non-crystalline Si3N4 with 4.3 surface NH2 and 4.3 surface NH per square nanometer, reaction BuCCH → C6H10* (in which the surface's Si-N bond parts; BuCCH = 1-hexyne), 1.16 nm² cell, gas at 10 Pa; transition-state theory on optB88-vdW//r2SCAN+rVV10 (remark: r2SCAN+rVV10 missed its lab check on sticking probabilities; its edge-sharing tetrahedra may be unusually reactive; one patch of a glass that a learned potential made; the slab has a lower form; with estimated vibrations); log10 of the net rate per site in s⁻¹, ignoring competing reactions (150 °C) -19.0; log10 of the net rate per site in s⁻¹, ignoring competing reactions (250 °C) -15.6; log10 of the net rate per site in s⁻¹, ignoring competing reactions (350 °C) -13.2; log10 of the net rate per site in s⁻¹, ignoring competing reactions (450 °C) -11.5
amorphous HfO2 film surface with an areal OH density of 6.7/nm², reaction O-H* + HfCl4 → O-HfCl3* + HCl at a full inhibitor layer of trimethoxy(phenyl)silane (bound by SiPh(OMe)3 + H* → SiC8H11O2* + CH4O; 2.5 per nm²), less one molecule per cell,, 1.19 nm² cell, gas at 10 Pa; transition-state theory on rev-vdW-DF2//r2SCAN+rVV10 (remark: not checked against measurements; one patch of a glass that a learned potential made; the reference layer relaxed to a lower form; with estimated vibrations); log10 of the net rate per site in s⁻¹, ignoring competing reactions (150 °C) -6.1; log10 of the net rate per site in s⁻¹, ignoring competing reactions (250 °C) -2.5; log10 of the net rate per site in s⁻¹, ignoring competing reactions (350 °C) 0.0